A substitutional palladium impurity at the iridium site (PdIr) in TiFeIrGa in F-43m (1 out of 8) was studied in r²SCAN+rVV10 (remark: doubtful), where its total magnetization of the cell equals 1.094 Bohr magnetons and its highest spin moment of any atom equals 1.154 Bohr magnetons.

A substitutional manganese impurity at the tin site (MnSn) in SnSb2Te4 in R-3m (1 out of 4) was studied in optB88-vdW, where its total magnetization of the cell equals 5 Bohr magnetons and its highest spin moment of any atom equals 4.271 Bohr magnetons.

Within r2SCAN, a substitutional sulfur impurity at the iodine site (SI) (4-fold site) in BaI2 in P31m (1 out of 18) is found to have a total magnetization of the cell of 0.995 Bohr magnetons and a highest spin moment of any atom of 0.397 Bohr magnetons.

A substitutional nitrogen impurity at the oxygen site (NO) (site 1 of 2) in CaNi4O8 in R-3m (1 out of 16) was studied in r²SCAN+rVV10, where its total magnetization of the cell equals 3 Bohr magnetons and its highest spin moment of any atom equals 1.637 Bohr magnetons.

Within r2SCAN, a substitutional sulfur impurity at the chlorine site (SCl) in LuH2O2Cl in Pnma (1 out of 8) is found to have a total magnetization of the cell of 1 Bohr magnetons and a highest spin moment of any atom of 0.649 Bohr magnetons.

A substitutional germanium impurity at the bismuth site (GeBi) in BaBi2Al2O7 in R32 (1 out of 8) was studied in r2SCAN, where its total magnetization of the cell equals 1 Bohr magnetons and its highest spin moment of any atom equals 0.120 Bohr magnetons.

Within PBEsol, a substitutional iridium impurity at the strontium site (IrSr) in tetragonal SrTiO3 in I4/mcm (1 out of 8) is found to have a total magnetization of the cell of 3 Bohr magnetons and a highest spin moment of any atom of 1.925 Bohr magnetons.

Within r2SCAN, neutral helium at an interstitial site (He_i) in LiCaUF8 in I-4 (33-atom simulation cell) is found to have a total magnetization of the cell of 3 Bohr magnetons and a highest spin moment of any atom of 1.013 Bohr magnetons.

A neutral vacancy on the gallium sublattice (VGa) in ordered Ga0.2Al0.8P0.8As0.2 in I-4 (40-atom simulation cell) was studied in r2SCAN, where its total magnetization of the cell equals 3 Bohr magnetons and its highest spin moment of any atom equals 0.358 Bohr magnetons.

Within r2SCAN, Ga substituting for Cd (site 1 of 2) in MgCd3Te4 in I-42m (1 in 12) (remark: doubtful) is found to have a total magnetization of the cell of 0.500 Bohr magnetons and a highest spin moment of any atom of 0.128 Bohr magnetons.

Within LDA, a substitutional phosphorus impurity at the magnesium site (PMg) in ilmenite-type MgGeO3 in R-3 (1 out of 8) is found to have a total magnetization of the cell of 0.983 Bohr magnetons and a highest spin moment of any atom of 0.341 Bohr magnetons.

Within DD-RSH-CAM, a substitutional tin impurity at the antimony site (SnSb) in K4Cu2SbBi in Amm2 (1 out of 4) (remark: doubtful) is found to have a total magnetization of the cell of 1 Bohr magnetons.